{"compound": "uncovered Cu(111) compared with a SiOCH surrogate, methylated amorphous SiO2 carrying 2.8 Si-bound CH3 and 1.4 OH per nm²", "system": "initial uptake of dicarbonyl(cyclopentadienyl)(ethyl)ruthenium after the inhibitor (dimethylamino)trimethylsilane (100 Pa; a full layer wherever it stays), at 10 Pa precursor", "method": "transition-state theory on optB88-vdW//r²SCAN+rVV10 (no better than guessing on published processes)", "remark": "r2SCAN+rVV10 missed its lab check on sticking probabilities; first steps on ideal surfaces, not a film's selectivity; one patch of a glass that a learned potential made; the limits are for a further step that takes 1 s or no time; the slab may have a lower form; this approach missed its lab check on selectivity; uptake on Cu(111) may be too low", "lower bound on the base-10 logarithm of the uptake rate on Cu(111) relative to SiOCH at 150 °C": 6.8, "lower bound on the base-10 logarithm of the uptake rate on Cu(111) relative to SiOCH at 250 °C": 4.8, "lower bound on the base-10 logarithm of the uptake rate on Cu(111) relative to SiOCH at 350 °C": 2.6, "upper limit of log10 of the uptake rate on Cu(111) over that on SiOCH at 150 °C": 11.7, "upper limit of log10 of the uptake rate on Cu(111) over that on SiOCH at 250 °C": 8.9, "upper limit of log10 of the uptake rate on Cu(111) over that on SiOCH at 350 °C": 7.3}